DFT results

DFT (r2SCAN) predicts that cadmium incorporated on the scandium sublattice (site 1 of 2) in Sc₂InAlN₄ (I-4m2, tetragonal) (1 in every 8 substituted) (remark: doubtful) has a total spin magnetic moment of the cell of 0.478 μ_B and a largest on-site spin moment of 0.074 μ_B.